Computed values

| crystal | case | theory | remark | ¹⁷O quadrupole coupling C_Q (eQV_zz/h) [MHz] | EFG tensor asymmetry |
|---|---|---|---|---|---|
| amorphous InGaZnO4 of low density (5.24 g/cm³) | O atom (bonded to 1 In, 1 Ga and 1 Zn at 1.82 to 2.15 Å), defect-free, quenched sample 7 | r2SCAN meta-GGA | such values missed their lab check; a learned potential made the glass | 5.24 | 0.10 |